Computed values

With r²SCAN+rVV10, we obtain for Zn2Ga2S5 (C2, #5) a density of 3.89 g/cm³, an energy above competing phases of 20 meV/atom and a cohesive energy of 3.65 eV/atom.
In the lab, CuReO4 (phase not stated) shows a density of 5.7 g/cm³. With r²SCAN+U, we obtain for copper(I) perrhenate (Fd-3m, #227) a density of 6.36 g/cm³ and an energy above competing phases of 39 meV/atom.
Calculations on LaNi4Rh (Cmmm) with r²SCAN yield a density of 9.00 g/cm³, an energy above competing phases of 6 meV/atom, a cohesive energy of 4.94 eV/atom and a states at Fermi level of 0.76 per eV per atom.
Calculations on Pb5Ta4O15 (P-3c1, #165) with r²SCAN yield a density of 10.23 g/cm³, an energy above competing phases of 42 meV/atom and a cohesive energy of 6.07 eV/atom.
Calculations on Cs3Ca2F7 (I4/mmm, #139) with r²SCAN+rVV10 yield a density of 4.28 g/cm³, an energy above competing phases of 0 meV/atom and a cohesive energy of 4.73 eV/atom.
Calculations on Ca7Cu8NiO16 (Pmm2, #25) with HSE06 yield a density of 4.89 g/cm³ and an energy above competing phases of 50 meV/atom.
With LDA, we obtain for RhCu3H (P3m1, #156) a density of 9.93 g/cm³, an energy above competing phases of 31 meV/atom and a states at Fermi level of 0.37 per eV per atom.
With r²SCAN+rVV10, we obtain for BaZn3O4 (R-3m) a density of 5.45 g/cm³ and a cohesive energy of 4.21 eV/atom.
With r²SCAN, we obtain for Lu16Pt7Ge8 (Pm, #6) a density of 11.61 g/cm³, an energy above competing phases of 20 meV/atom, a cohesive energy of 5.62 eV/atom and a states at Fermi level of 0.25 per eV per atom.
Calculations on BiMo2O6 (C2/c, #15) with r²SCAN yield a density of 7.25 g/cm³, an energy above competing phases of 35 meV/atom, a cohesive energy of 5.29 eV/atom and a states at Fermi level of 0.35 per eV per atom.
With r²SCAN+rVV10, we obtain for LiAl5Sb4Te2 (C2, #5) a density of 4.19 g/cm³, an energy above competing phases of 62 meV/atom and a cohesive energy of 3.42 eV/atom.
Calculations on CsPb26Se26F (Fm-3m) with r²SCAN yield a density of 7.90 g/cm³, an energy above competing phases of 22 meV/atom and a cohesive energy of 3.34 eV/atom.
With r²SCAN, we obtain for TaWCoNiB2 (Pmn21, #31) a density of 13.35 g/cm³, an energy above competing phases of 1 meV/atom, a cohesive energy of 6.80 eV/atom and a states at Fermi level of 0.23 per eV per atom.
With r²SCAN, we obtain for WO2F (P4/mmm, #123) a density of 6.78 g/cm³, an energy above competing phases of 115 meV/atom, a cohesive energy of 5.97 eV/atom and a states at Fermi level of 0.34 per eV per atom.
With r²SCAN, we obtain for Er3Zn4Si4 (C2/m, #12) a density of 7.16 g/cm³ and a states at Fermi level of 0.346 per eV per atom.
With r²SCAN, we obtain for Fe5Co4 (I4/mmm) a density of 8.33 g/cm³, an energy above competing phases of 53 meV/atom, a cohesive energy of 4.85 eV/atom and a states at Fermi level of 0.43 per eV per atom.